DFT results

formula, symmetry, theory, result
Al4 Ho1 Zr1, F-43m, r2SCAN meta-GGA, crystallographic density Dx 5.40 g cm⁻³; formation energy ΔEcp relative to the most competing phases 20 meV/atom; N(EF) 0.30 per eV per atom
Rh1 S3 Si1, R-3, r2SCAN+rVV10, crystallographic density Dx 4.11 g cm⁻³; formation energy ΔEcp relative to the most competing phases 117 meV/atom; E_coh per atom 4.57 eV/atom
N4 Ti6 Zn1, Cmcm, r2SCAN meta-GGA, crystallographic density Dx 5.49 g cm⁻³; formation energy ΔEcp relative to the most competing phases 25 meV/atom; E_coh per atom 5.96 eV/atom; N(EF) 0.46 per eV per atom
tristrontium aluminate (Sr3Al2O6), R-3, r2SCAN meta-GGA, crystallographic density Dx 4.06 g cm⁻³; formation energy ΔEcp relative to the most competing phases 29 meV/atom; E_coh per atom 5.87 eV/atom
Al1 La1 Ni4, Cmmm, r2SCAN meta-GGA, crystallographic density Dx 7.57 g cm⁻³; formation energy ΔEcp relative to the most competing phases -17 meV/atom; E_coh per atom 4.77 eV/atom; N(EF) 0.37 per eV per atom
Hg5 Lu1, Cmmm, r2SCAN meta-GGA, crystallographic density Dx 14.06 g cm⁻³; formation energy ΔEcp relative to the most competing phases 19 meV/atom; E_coh per atom 1.30 eV/atom; N(EF) 0.38 per eV per atom
Hg1 Na2 Si1 Te4, C2, r2SCAN+rVV10, crystallographic density Dx 5.04 g cm⁻³; formation energy ΔEcp relative to the most competing phases 47 meV/atom; E_coh per atom 2.72 eV/atom
Sc1 Te4 Zr1, P2/m, r2SCAN+D4, crystallographic density Dx 5.79 g cm⁻³; formation energy ΔEcp relative to the most competing phases 62 meV/atom; N(EF) 0.35 per eV per atom